| compound | space group | system | theory | remark | substitution energy E_sub [eV] |
|---|---|---|---|---|---|
| GeSi8C | Imm2 | As substituting for Si (site 5 of 8), 1 in 40 | r2SCAN | - | 0.32 |
| Hf2TiSiO8 | I-4m2 | Sb substituting for Ti, 1 in 4 | AM05 | doubtful: it includes the strain energy of another functional's geometry | 8.30 |
| BaSiSe₃ | #12 | Al_Si, 1/8 substitution | r2SCAN | - | 0.00 |
| InAl₂BP₄ | #5 | Si_B, 1/6 substitution | SevenNet-l3i5 (machine-learned potential) | - | -1.43 |
| CuAlTe₂ | #122 | Pt_Al, 1/10 substitution | SevenNet-0 (machine-learned potential) | - | 0.66 |
| Mg₂Ir₅GaB₂ | #127 | Zn_Ga, 1/4 substitution | r²SCAN+rVV10 | - | 0.74 |
| ordered Ge₀.₁₂₅Si₀.₈₇₅ | #115 | Co_Si (site 3 of 4), 1/28 substitution | MACE-MPA-0 (machine-learned potential) | - | 1.13 |
| Ca₅Ga₂Al | #69 | Zn_Ga, 1/8 substitution | LDA | doubtful: it includes the strain energy of another functional's geometry | 0.65 |
| Na2LaO6I | R-3 | Cl substituting for O, 1 in 18 | r²SCAN+D3(BJ)-ATM | doubtful: it includes the strain energy of another functional's geometry | 1.21 |
| B₆As₅Sb | #6 | Al_B (site 6 of 6), 1/24 substitution | PET-MAD-S 1.6 (machine-learned potential) | - | 0.48 |
| Ca₂TeF₂ | #139 | Na_Ca, 1/10 substitution | r2SCAN | - | 2.31 |
| Pd₂CuSn | #123 | In_Sn, 1/8 substitution | PBEsol | - | -0.12 |
| Y₂BiO₂ | #139 | S_O, 1/10 substitution | HSE06 | - | 4.81 |
| Sr₂Pt₄Ga₃Si | #21 | Zn_Ga (4-fold site), 1/9 substitution | r²SCAN+SOC | doubtful: it includes the strain energy of another functional's geometry | 0.31 |
| SiGe | P3m1 | Sb substituting for Ge (site 1 of 3), 1 in 12 | PET-OMAD-S (machine-learned potential) | - | 0.84 |
| TiPtSi | #62 | Zr_Ti, 1/8 substitution | HSE06 | - | -0.40 |
| Mg4LaY | F-43m | In substituting for Mg, 1 in 32 | r2SCAN | - | -0.99 |
| ordered In₀.₁₂₅Ga₀.₆₂₅Al₀.₂₅As | #160 | Pb_Al (site 1 of 2), 1/6 substitution | PET-OMat-S (machine-learned potential) | - | 1.67 |
| WPt₁₂Al₃ | #123 | Pb_Al (site 1 of 2), 1/6 substitution | TM | doubtful: it includes the strain energy of another functional's geometry | 2.59 |
| ordered AgCl₀.₇₅Br₀.₂₅ | #121 | Te_Cl (site 2 of 2), 1/12 substitution | BLYP+D3(BJ) | doubtful: it includes the strain energy of another functional's geometry | 2.14 |
| CuZnRhO₄ | #74 | Au_Zn, 1/4 substitution | PBEsol | - | 3.60 |
| Rb2SeF4Br2 | I4/mmm | Ba substituting for Rb, 1 in 8 | r2SCAN | - | -2.45 |
| TaWMoCo₉ | #160 | Zr_Ta, 1/4 substitution | PBEsol | - | 0.31 |
| Al₃PAs₂ | #186 | Se_As (site 1 of 2), 1/16 substitution | PET-OMat-S (machine-learned potential) | - | -0.12 |
| Cd3Hg3Se2Te4 | P1 | Bi substituting for Te (4-fold site), 1 in 8 | r2SCAN | - | 1.31 |
| MoAl₄ | #1 | Si_Al (site 2 of 7), 1/24 substitution | HSE06 | - | -0.02 |
| β-YbBO₃ | - | Si_B, 1/8 substitution | MACE-MPA-0 (machine-learned potential) | - | -2.04 |
| Hf₂Zr₂VS₁₀ | #156 | Br_S (site 2 of 10), 1/30 substitution | MACE-MPA-0+D3(BJ) (machine-learned potential) | - | -0.52 |
| Ta₃Al₂C | #213 | Ti_Ta, 1/12 substitution | HSE06 | doubtful: it includes the strain energy of another functional's geometry | -0.37 |
| Cu₂ZnSnS₃Se | #1 | As_S (site 2 of 3), 1/12 substitution | r²SCAN+D3(BJ) | doubtful: it includes the strain energy of another functional's geometry | 1.57 |
| La₄RuCu₃ | #25 | Zn_Cu (next to 7 La and 2 Ru), 1/12 substitution | PBEsol | - | -0.29 |
| MoPd₆Al | #123 | Pb_Mo, 1/4 substitution | LDA | doubtful: it includes the strain energy of another functional's geometry | -0.91 |